{"formula": "rutile IrO2", "xc": "optB88-vdW", "density of states within about 0.4 eV of the Fermi energy [states/eV per atom]": 0.496}
{"formula": "CoCu3", "sg": "Pm-3m", "case": "(111) surface, 6.1 Å film", "xc": "GGA-PBE", "magnetic moment [μB/atom]": 0.32}
{"formula": "FeCo3B2", "sg": "Fmm2", "case": "point defect Cu_Fe, 1-in-6 replacement", "xc": "GGA-PBE", "density of states within about 0.4 eV of the Fermi energy [states/eV per atom]": 0.893, "spin polarization P close to the Fermi level [%]": -44.91, "net spin magnetisation per cell [Bohr magnetons]": 29.38, "maximum spin magnetic moment on a single atom [Bohr magnetons]": 2.155}
{"formula": "CsInMoWO8", "sg": "P3m1", "case": "neutral O vacancy (site 2 of 4), 36-atom cell", "xc": "GGA-PBEsol", "calculated largest gap near EF [eV]": 2.892, "calculated HOMO-LUMO gap [eV]": 1.059}
{"formula": "AuInGa", "sg": "F-43m", "case": "neutral In vacancy, 24-atom cell", "xc": "GGA-PBEsol", "average outward breathing displacement of the defect's nearest neighbours [Å]": -0.098, "maximum host-atom displacement [Å]": 0.098}
{"formula": "CaAgP", "sg": "P-62m", "case": "neutral point defect V_P (next to 6 Ag and 3 Ca), supercell size: 27 atoms, reference: pure elements", "xc": "SevenNet-0 (machine-learned potential)", "ΔEf [eV]": 1.23}
{"formula": "FeAl", "case": "(110)-oriented film, slab thickness of about 8 Å", "xc": "GGA-PBE", "electron work function [eV]": 4.55}
{"formula": "Ni", "sg": "Im-3m", "xc": "MEAM (force field)", "elastic modulus C11 [GPa]": 91.27, "elastic modulus C12 [GPa]": 226.8, "elastic modulus C44 [GPa]": 158.6}
{"formula": "BiSbSe3", "sg": "R3m", "case": "free-standing 2D crystal, 1L", "xc": "PBE+D3(BJ)", "ΔEf [eV atom⁻¹]": -0.26}
{"formula": "ScNbCo2Sb2", "sg": "R3m", "case": "(11-20) surface, 8.3 Å film", "xc": "GGA-PBE", "remark": "doubtful: it includes the strain energy of another functional's geometry", "γ_surf [J/m^2]": 1.67}
{"formula": "3R-MoSe2", "case": "free-standing 2D crystal, 1L", "xc": "r²SCAN+rVV10", "CBM depth below vacuum [eV]": 3.86}
{"formula": "MgCdZn6O8", "sg": "Cm", "xc": "GGA-PBE", "remark": "doubtful: it includes the strain energy of another functional's geometry", "alloy formation enthalpy from the Pm parent compounds MgZn3O4 and CdZn3O4 [meV per atom]": 2.875}
{"formula": "MnCoPdNi", "sg": "Pmm2", "case": "(110) surface, 8.5 Å film", "xc": "revPBE", "remark": "doubtful: it includes the strain energy of another functional's geometry", "γ_surf [J/m^2]": 1.61}
{"formula": "RhPt(11-20) slab", "sg": "R-3m", "case": "8.2 Å thick film", "xc": "GGA-PBEsol", "γ_surf [J/m^2]": 2.51}
{"formula": "AlOCl", "sg": "Pmmn", "case": "free-standing 2D crystal, 3L", "xc": "r²SCAN+D3(BJ)", "valence band maximum below the vacuum level [eV]": 8.22}
{"formula": "NbMoTa2S8", "sg": "Pmmm", "xc": "SevenNet-l3i5 (machine-learned potential)", "atomic volume [Å³ per atom]": 20.0}
{"formula": "W2MoSi6", "sg": "C2/m", "case": "(100) surface, 3.9 Å film", "xc": "GGA-PBEsol", "density of states within about 0.2 eV of the Fermi energy [states/eV per atom]": 1.095}
{"formula": "In2Te5", "sg": "I4/m", "xc": "r²SCAN", "calculated band gap Eg [eV]": 1.05}
{"formula": "AgInI2", "sg": "I4/mcm", "xc": "r²SCAN", "remark": "doubtful: it includes the strain energy of another functional's geometry", "ΔEf [eV atom⁻¹]": -0.51}
{"formula": "Na2CuP", "sg": "Cmcm", "case": "point defect Se_P, 1-in-8 replacement", "xc": "GGA-PBEsol", "a-axis length [Å]": 8.642, "unit-cell parameter b [Å]": 6.876, "unit-cell edge length c [Å]": 5.202, "mean dopant–neighbour distance over the 2 closest atoms [Å]": 2.341, "volume change per atom [%]": 0.398}
{"formula": "CsRbNi2Cl6", "sg": "P-6m2", "case": "neutral point defect F_i, supercell size: 30 atoms, reference: pure elements", "xc": "r²SCAN+rVV10", "remark": "doubtful: it includes the strain energy of another functional's geometry", "ΔEf [eV]": -0.42}
{"formula": "ordered Ta0.5Nb0.5P", "sg": "Pmm2", "xc": "GGA-PBE", "density of states within about 0.4 eV of the Fermi energy [states/eV per atom]": 0.225}
{"formula": "In2AlNSb2", "sg": "P3m1", "xc": "optB88-vdW", "density of states within about 0.2 eV of the Fermi energy [states/eV per atom]": 0.210}
{"formula": "PbCdS2", "sg": "R-3m", "xc": "PET-MAD-S 1.6 (machine-learned potential)", "atomic volume [Å³ per atom]": 23.3}